DFT results

GaAlPAs (Pmm2), +2.25% biaxial strain in the (100) plane by PBEsol -> volume 22.2 Å³ per atom
HfTaAl (P6$_3$/mmc), on the lattice of HfZrAl by PBEsol -> elastic constant C44 49.93 GPa, Poisson's ratio (Hill average) 0.267, longitudinal speed of sound in a polycrystal 4.051 km/s, transverse speed of sound in a polycrystal 2.285 km/s, elastic Debye temperature 280.5 K